clean TiN(100), reaction HCOOH → CHO2* + H* (by C-H scission, on the surface's metal atoms), 1.16 nm² supercell | r2SCAN+rVV10 | Bader charge on the reacting Ti atom in the transition state 1.88 e | Bader charge on the reacting C atom in the transition state 1.21 e | Bader charge on the reacting H atom in the transition state -0.33 e